DFT results

compound	space group	system	functional	remark	result
ZrTiO$_4$	C2/m, #12	-	PBEsol	-	cell volume per atom 12.8 Å^3/atom
Bi2FeAlO6	R3	Ge substituting for Al, 1 in 4	PBEsol	doubtful	substitution energy 3.42 eV
VMoSTe$_3$	P3m1, #156	Br-for-Te substitution (site 2 of 3), 1 in every 12 substituted	rVV10	-	substitution energy -1.04 eV
monoclinic InNbO$_4$(001)	-	5.1 Å thick film	PBEsol	-	surface formation energy 1.16 J/m²
SrCaPbSnO₆	Cm, monoclinic	-	LAK	-	hole conductivity effective mass (directional harmonic mean) 1.691 m_e
Co2AgCu	Cm	(010) surface, 6.5 Å film	PBEsol	-	net magnetic moment μ 0.88 μB/atom
CoCu(11$\bar{2}$0)	P$\bar{6}$m2, #187	8.6 Å thick film	PW91	-	DOS within ~0.2 eV of E$_F$ 1.090 states/eV per atom; spin polarization around the Fermi energy -68.66 %; largest single-site spin moment (m$_{max}$) 1.757 μ_B
Ge$_3$N$_4$	P31c, #159	C-for-N substitution (site 4 of 4), 1 in every 16 substituted	PBEsol	-	substitution energy 3.06 eV
V$_2$CoNiSi$_2$	P$\bar{4}$m2, #115	-	BLYP	-	largest single-site spin moment (m$_{max}$) 0.425 μ_B
CdZnSe$_2$	R3m, #160	In-for-Zn substitution, 1 in every 7 substituted	PBE+D3	doubtful: it includes the strain energy of another functional's geometry	substitution energy 0.78 eV
rock-salt TiN(110)	-	5.9 Å thick film	PBE	-	DOS within ~0.2 eV of E$_F$ 0.489 states/eV per atom
MgZn$_2$S$_3$	R3m, #160	Ga-for-Zn substitution (site 1 of 2), 1 in every 8 substituted	PBE	doubtful: the moment doesn't fit the electron count, so bands are partly filled on this k-mesh	total spin moment per cell 0.629 μ_B; largest single-site spin moment (m$_{max}$) 0.272 μ_B